## ordered MgSn0.5Ge0.5O3 (R3), in the unit cell of Mg2TiGeO6
DFT-PBE results
average nearest-neighbor distance ⟨dNN⟩: 1.949 angstrom
mean Sn-site bond distance (CN = 6): 2.066 angstrom